At the r2SCAN meta-GGA level, Pt2MnSc(213) surface in I4/mmm, no. 139 shows a surface energy σ of 1.60 J m⁻².